First-principles data

Within r²SCAN+rVV10, In3Se4 in R-3m is found to have a shear modulus of 20 GPa and a Young's modulus of 51 GPa.

Within DFT (r2SCAN), BiO6RuTi in P312 is found to have a shear modulus of 67 GPa and a Young's modulus of 174 GPa.